When the gas-phase formation of Rh(CH<sub>2</sub>CHCH<sub>2</sub>)<sub>2</sub>(PH<sub>2</sub>) and CH<sub>3</sub>CHCH<sub>2</sub> from Rh(CH<sub>2</sub>CHCH<sub>2</sub>)<sub>3</sub> and PH<sub>3</sub> by protonolysis is calculated with ωB97M-V//ωB97X-D3(BJ), the Eckart κ(T) for the highest transition state at T = 100 °C is 4.3, the Eckart κ(T) for the highest transition state at T = 200 °C is 2.4, the Eckart κ(T) for the highest transition state at T = 300 °C is 1.8 and the Eckart κ(T) for the highest transition state at T = 400 °C is 1.5.

We ran ωB97M-V//ωB97X-D3(BJ) on the gas-phase reaction Hf(CH3O)(MeCp)2(CH3) + SiH(NH2)3 → HfH(CH3O)(MeCp)(CH3) + Si(NH2)3(cyclo[C(CH3)CHCHCHCH]) (second reactant: a molecular model of a hydride on nitride; surface modeled: silicon nitride) (remark: another of the model's groups binds in the highest saddle, which may lie too low) and found that its Eckart κ(T) for the highest transition state at T = 100 °C is 1, its Eckart κ(T) for the highest transition state at T = 200 °C is 1, its Eckart κ(T) for the highest transition state at T = 300 °C is 1 and its Eckart κ(T) for the highest transition state at T = 400 °C is 1.

We ran ωB97M-V//ωB97X-D3(BJ) on the gas-phase oxidative addition Ir(hfac)(CO)<sub>2</sub> + CH<sub>3</sub>OH -> IrH(CH<sub>3</sub>O)(hfac)(CO)<sub>2</sub> (hfac = hexafluoroacetylacetonate) (hfac: hexafluoroacetylacetonate) and found that its Eckart κ(T) for the highest transition state at T = 100 °C is 4.8, its Eckart κ(T) for the highest transition state at T = 200 °C is 2.4, its Eckart κ(T) for the highest transition state at T = 300 °C is 1.8 and its Eckart κ(T) for the highest transition state at T = 400 °C is 1.5.

When the gas-phase reaction Hf(CH3O)(MeCp)2(CH3) + SiH3NHSiH3 → Hf(N(SiH3)2)(CH3O)(MeCp)2 + CH4 (second reactant: a molecular model of an imide bridge; surface modeled: silicon nitride) is calculated with ωB97M-V//ωB97X-D3(BJ), the Eckart κ(T) for the highest transition state at T = 100 °C is 2.2, the Eckart κ(T) for the highest transition state at T = 200 °C is 1.6 and the Eckart κ(T) for the highest transition state at T = 300 °C is 1.4.

We ran ωB97M-V//ωB97X-D3(BJ) on the gas-phase ligand exchange between Sb(N(CH<sub>3</sub>)<sub>2</sub>)3 and SiH<sub>4</sub> yielding Sb(N(CH<sub>3</sub>)<sub>2</sub>)2(SiH<sub>3</sub>) and HN(CH<sub>3</sub>)<sub>2</sub> and found that its Eckart κ(T) for the highest transition state at T = 100 °C is 2, its Eckart κ(T) for the highest transition state at T = 200 °C is 1.5, its Eckart κ(T) for the highest transition state at T = 300 °C is 1.3 and its Eckart κ(T) for the highest transition state at T = 400 °C is 1.2.

We ran ωB97M-V//ωB97X-D3(BJ) on the gas-phase formation of SiHCl<sub>2</sub>SCH<sub>3</sub> and H<sub>2</sub> from SiH<sub>2</sub>Cl<sub>2</sub> and CH<sub>3</sub>SH by protonolysis and found that its Eckart κ(T) for the highest transition state at T = 100 °C is 4.2, its Eckart κ(T) for the highest transition state at T = 200 °C is 2.2, its Eckart κ(T) for the highest transition state at T = 300 °C is 1.7 and its Eckart κ(T) for the highest transition state at T = 400 °C is 1.4.

When the insertion reaction WOF<sub>4</sub> + SiF<sub>2</sub> → WO(SiF<sub>3</sub>)F<sub>3</sub> in the gas phase is calculated with ωB97M-V//ωB97X-D3(BJ), the Eckart κ(T) for the highest transition state at T = 100 °C is 1, the Eckart κ(T) for the highest transition state at T = 200 °C is 1, the Eckart κ(T) for the highest transition state at T = 300 °C is 1 and the Eckart κ(T) for the highest transition state at T = 400 °C is 1.

When the gas-phase formation of Ru(OH)<sub>2</sub>Cl<sub>2</sub> and HCl from Ru(OH)Cl<sub>3</sub> and H<sub>2</sub>O by protonolysis is calculated with ωB97M-V//ωB97X-D3(BJ), the Eckart κ(T) for the highest transition state at T = 100 °C is 1, the Eckart κ(T) for the highest transition state at T = 200 °C is 1, the Eckart κ(T) for the highest transition state at T = 300 °C is 1 and the Eckart κ(T) for the highest transition state at T = 400 °C is 1.

We ran ωB97M-V//ωB97X-D3(BJ) on the protolysis of Rh(MeCp)(C6H8) with N<sub>2</sub>H<sub>4</sub> in the gas phase, yielding Rh(NH<sub>2</sub>NH)(C6H8) + MeCpH (MeCpH: 1-methylcyclopentadiene, chd: 1,3-cyclohexadiene) and found that its Eckart κ(T) for the highest transition state at T = 100 °C is 1.1, its Eckart κ(T) for the highest transition state at T = 200 °C is 1.1, its Eckart κ(T) for the highest transition state at T = 300 °C is 1 and its Eckart κ(T) for the highest transition state at T = 400 °C is 1.

When the gas-phase protolysis Nb((CH3)3CN)(N(CH3)2)3 + (CH3)2NNH2 → Nb(CH3N(CH3)NH)((CH3)3CN)(N(CH3)2)2 + HN(CH3)2 is calculated with ωB97M-V//ωB97X-D3(BJ), the Eckart κ(T) for the highest transition state at T = 100 °C is 2, the Eckart κ(T) for the highest transition state at T = 200 °C is 1.5, the Eckart κ(T) for the highest transition state at T = 300 °C is 1.4 and the Eckart κ(T) for the highest transition state at T = 400 °C is 1.3.

When the gas-phase abstraction Ru(PhEt)(chd) + F → Ru(cyclo[CH2CHCHCHCHCH])(PhEt) + HF (PhEt: ethylbenzene, chd: 1,3-cyclohexadiene) is calculated with ωB97M-V//ωB97X-D3(BJ), the Eckart κ(T) for the highest transition state at T = 100 °C is 1, the Eckart κ(T) for the highest transition state at T = 200 °C is 1, the Eckart κ(T) for the highest transition state at T = 300 °C is 1 and the Eckart κ(T) for the highest transition state at T = 400 °C is 1.

We ran ωB97M-V//ωB97X-D3(BJ) on the gas-phase silylation Mo(CH2CHCH2)4 + Si2H6 → Mo(CH2CHCH2)3(SiH3) + SiH3CH2CHCH2 and found that its Eckart κ(T) for the highest transition state at T = 100 °C is 1, its Eckart κ(T) for the highest transition state at T = 200 °C is 1, its Eckart κ(T) for the highest transition state at T = 300 °C is 1 and its Eckart κ(T) for the highest transition state at T = 400 °C is 1.

We ran ωB97M-V//ωB97X-D3(BJ) on the gas-phase ligand exchange MoO<sub>2</sub>Br<sub>2</sub> + CH<sub>3</sub>C(O)OH → MoO<sub>2</sub>(CH<sub>3</sub>C(O)O)Br + HBr and found that its Eckart κ(T) for the highest transition state at T = 100 °C is 1, its Eckart κ(T) for the highest transition state at T = 200 °C is 1, its Eckart κ(T) for the highest transition state at T = 300 °C is 1 and its Eckart κ(T) for the highest transition state at T = 400 °C is 1.

We ran ωB97M-V//ωB97X-D3(BJ) on the gas-phase protolysis B(CH3)(OH)2 + H2O → B(OH)3 + CH4 and found that its Eckart κ(T) for the highest transition state at T = 100 °C is 5.6, its Eckart κ(T) for the highest transition state at T = 200 °C is 2.5, its Eckart κ(T) for the highest transition state at T = 300 °C is 1.8 and its Eckart κ(T) for the highest transition state at T = 400 °C is 1.5.

We ran ωB97M-V//ωB97X-D3(BJ) on the gas-phase ligand exchange Ga(CH3)3 + Si(CH3)3(N(CH3)2) → Ga(N(CH3)2)(CH3)2 + Si(CH3)4 and found that its Eckart κ(T) for the highest transition state at T = 100 °C is 1, its Eckart κ(T) for the highest transition state at T = 200 °C is 1, its Eckart κ(T) for the highest transition state at T = 300 °C is 1 and its Eckart κ(T) for the highest transition state at T = 400 °C is 1.

We ran ωB97M-V//ωB97X-D3(BJ) on the gas-phase silylation Co(EtCp)2 + SiH4 → Co(EtCp)(SiH3) + EtCpH (EtCpH: 1-ethylcyclopentadiene) and found that its Eckart tunneling factor at the highest transition state (100 °C, doublet path) is 0.75, its Eckart tunneling factor at the highest transition state (200 °C, doublet path) is 0.77, its Eckart tunneling factor at the highest transition state (300 °C, doublet path) is 0.78 and its Eckart tunneling factor at the highest transition state (400 °C, doublet path) is 0.80.

We ran ωB97M-V//ωB97X-D3(BJ) on the gas-phase reaction MoCp2 + cyclo[NHSiH2NHSiH2] → MoH(cyclo[NSiH2NHSiH2])Cp2 (second reactant: a molecular model of a silazane ring of two Si; surface modeled: silicon nitride) and found that its Eckart transmission coefficient at 100 °C for the highest-energy transition state of the singlet path is 2.7, its Eckart transmission coefficient at 200 °C for the highest-energy transition state of the singlet path is 1.8, its Eckart transmission coefficient at 300 °C for the highest-energy transition state of the singlet path is 1.5 and its Eckart transmission coefficient at 400 °C for the highest-energy transition state of the singlet path is 1.3.

We ran ωB97M-V//ωB97X-D3(BJ) on the exchange reaction CrO<sub>2</sub>Cl<sub>2</sub>(g) + AlH(CH<sub>3</sub>)<sub>2</sub>(g) → CrH(O)<sub>2</sub>Cl(g) + Al(CH<sub>3</sub>)<sub>2</sub>Cl(g) and found that its Eckart κ(T) for the highest transition state at T = 100 °C is 1, its Eckart κ(T) for the highest transition state at T = 200 °C is 1, its Eckart κ(T) for the highest transition state at T = 300 °C is 1 and its Eckart κ(T) for the highest transition state at T = 400 °C is 1.

When the gas-phase protolysis TaCp(CO)4 + PH3 → Ta(PH2)(CO)4 + CpH is calculated with ωB97M-V//ωB97X-D3(BJ), the Eckart κ(T) for the highest transition state at T = 100 °C is 1, the Eckart κ(T) for the highest transition state at T = 200 °C is 1, the Eckart κ(T) for the highest transition state at T = 300 °C is 1 and the Eckart κ(T) for the highest transition state at T = 400 °C is 1.

We ran ωB97M-V//ωB97X-D3(BJ) on the gas-phase abstraction Rh(Me-amd)(CO)<sub>2</sub> + O → Rh(CH<sub>3</sub>NC(CH<sub>3</sub>)NCH<sub>2</sub>)(CO)<sub>2</sub> + OH (Me-amd: N,N'-dimethylacetamidinate) and found that its Eckart κ(T) for the highest transition state at T = 100 °C is 1, its Eckart κ(T) for the highest transition state at T = 200 °C is 1, its Eckart κ(T) for the highest transition state at T = 300 °C is 1 and its Eckart κ(T) for the highest transition state at T = 400 °C is 1.

When the protolysis of Rh(EtCp)(CO)2 with CH<sub>3</sub>SH in the gas phase, yielding Rh(CH<sub>3</sub>S)(CO)<sub>2</sub> + EtCpH (EtCpH: 1-ethylcyclopentadiene) is calculated with ωB97M-V//ωB97X-D3(BJ), the Eckart κ(T) for the highest transition state at T = 100 °C is 1, the Eckart κ(T) for the highest transition state at T = 200 °C is 1, the Eckart κ(T) for the highest transition state at T = 300 °C is 1 and the Eckart κ(T) for the highest transition state at T = 400 °C is 1.

We ran ωB97M-V//ωB97X-D3(BJ) on gas-phase protolytic ligand exchange between TiBr<sub>4</sub> and CH<sub>3</sub>C(O)OH forming Ti(CH<sub>3</sub>C(O)O)Br<sub>3</sub> and HBr and found that its Eckart κ(T) for the highest transition state at T = 100 °C is 1, its Eckart κ(T) for the highest transition state at T = 200 °C is 1, its Eckart κ(T) for the highest transition state at T = 300 °C is 1 and its Eckart κ(T) for the highest transition state at T = 400 °C is 1.

We ran ωB97M-V//ωB97X-D3(BJ) on the exchange reaction Pt(CH<sub>2</sub>CHCH<sub>2</sub>)<sub>2</sub>(g) + SiCl(CH<sub>3</sub>)<sub>3</sub>(g) → Pt(CH<sub>2</sub>CHCH<sub>2</sub>)Cl(g) + Si(CH<sub>2</sub>CHCH<sub>2</sub>)(CH<sub>3</sub>)<sub>3</sub>(g) and found that its Eckart κ(T) for the highest transition state at T = 100 °C is 1, its Eckart κ(T) for the highest transition state at T = 200 °C is 1, its Eckart κ(T) for the highest transition state at T = 300 °C is 1 and its Eckart κ(T) for the highest transition state at T = 400 °C is 1.

We ran ωB97M-V//ωB97X-D3(BJ) on the gas-phase protolysis SiH(N(CH3)2)3 + N2H4 → SiH(N(CH3)2)2(NHNH2) + HN(CH3)2 and found that its Eckart κ(T) for the highest transition state at T = 100 °C is 3.7, its Eckart κ(T) for the highest transition state at T = 200 °C is 2.1, its Eckart κ(T) for the highest transition state at T = 300 °C is 1.6 and its Eckart κ(T) for the highest transition state at T = 400 °C is 1.4.

When the gas-phase abstraction Ir(Me-amd)(CO)<sub>2</sub> + H → Ir(CH<sub>3</sub>NC(CH<sub>3</sub>)NCH<sub>2</sub>)(CO)<sub>2</sub> + H<sub>2</sub> (Me-amd: N,N'-dimethylacetamidinate) is calculated with ωB97M-V//ωB97X-D3(BJ), the Eckart κ(T) for the highest transition state at T = 100 °C is 2.8, the Eckart κ(T) for the highest transition state at T = 200 °C is 1.9, the Eckart κ(T) for the highest transition state at T = 300 °C is 1.6 and the Eckart κ(T) for the highest transition state at T = 400 °C is 1.4.

We ran ωB97M-V//ωB97X-D3(BJ) on the gas-phase abstraction Co(EtCp)2 + H → Co(cyclo[C(CHCH3)CHCHCHCH])(EtCp) + H2 and found that its Eckart κ(T) for the highest transition state at T = 100 °C is 3, its Eckart κ(T) for the highest transition state at T = 200 °C is 2, its Eckart κ(T) for the highest transition state at T = 300 °C is 1.6 and its Eckart κ(T) for the highest transition state at T = 400 °C is 1.4.

When the abstraction MoO<sub>2</sub>F<sub>2</sub>(g) + SiCl<sub>3</sub>(g) → MoO<sub>2</sub>F(g) + SiCl<sub>3</sub>F(g) is calculated with ωB97M-V//ωB97X-D3(BJ), the Eckart κ(T) for the highest transition state at T = 100 °C is 1, the Eckart κ(T) for the highest transition state at T = 200 °C is 1, the Eckart κ(T) for the highest transition state at T = 300 °C is 1 and the Eckart κ(T) for the highest transition state at T = 400 °C is 1.

When the gas-phase abstraction Ir(cod)Cp + OH → Ir(cyclo[CH2CH2CHCHCH2CHCHCH])Cp + H2O (cod: 1,5-cyclooctadiene) is calculated with ωB97M-V//ωB97X-D3(BJ), the Eckart κ(T) for the highest transition state at T = 100 °C is 1, the Eckart κ(T) for the highest transition state at T = 200 °C is 1, the Eckart κ(T) for the highest transition state at T = 300 °C is 1 and the Eckart κ(T) for the highest transition state at T = 400 °C is 1.

When the vapor-phase reaction of NiCl<sub>2</sub>(TMEDA) with SiH(CH<sub>3</sub>)<sub>3</sub> to form NiHCl(TMEDA) and SiCl(CH<sub>3</sub>)<sub>3</sub> (tmeda: tetramethylethylenediamine) is calculated with ωB97M-V//ωB97X-D3(BJ), the Eckart κ(T) for the highest transition state at T = 100 °C is 1, the Eckart κ(T) for the highest transition state at T = 200 °C is 1, the Eckart κ(T) for the highest transition state at T = 300 °C is 1 and the Eckart κ(T) for the highest transition state at T = 400 °C is 1.

When the gas-phase silylation reaction Ta((CH<sub>3</sub>)<sub>3</sub>CN)(N(CH<sub>3</sub>)<sub>2</sub>)3 + SiHCl<sub>3</sub> → Ta((CH<sub>3</sub>)<sub>3</sub>CN)(N(CH<sub>3</sub>)<sub>2</sub>)2(SiCl<sub>3</sub>) + HN(CH<sub>3</sub>)<sub>2</sub> is calculated with ωB97M-V//ωB97X-D3(BJ), the Eckart κ(T) for the highest transition state at T = 100 °C is 2.6, the Eckart κ(T) for the highest transition state at T = 200 °C is 1.8, the Eckart κ(T) for the highest transition state at T = 300 °C is 1.5 and the Eckart κ(T) for the highest transition state at T = 400 °C is 1.4.

We ran ωB97M-V//ωB97X-D3(BJ) (ωB97X-V for some structures) on the gas-phase ligand exchange MoOCl4 + Al(N(CH3)2)3 → MoO(N(CH3)2)Cl3 + Al(N(CH3)2)2Cl and found that its Eckart κ(T) for the highest transition state at T = 100 °C is 1, its Eckart κ(T) for the highest transition state at T = 200 °C is 1, its Eckart κ(T) for the highest transition state at T = 300 °C is 1 and its Eckart κ(T) for the highest transition state at T = 400 °C is 1.

We ran ωB97M-V//ωB97X-D3(BJ) on the gas-phase silylation CoCl2 + SiHCl3 → Co(SiCl3)Cl + HCl and found that its Eckart κ(T) for the highest transition state at T = 100 °C is 1, its Eckart κ(T) for the highest transition state at T = 200 °C is 1, its Eckart κ(T) for the highest transition state at T = 300 °C is 1 and its Eckart κ(T) for the highest transition state at T = 400 °C is 1.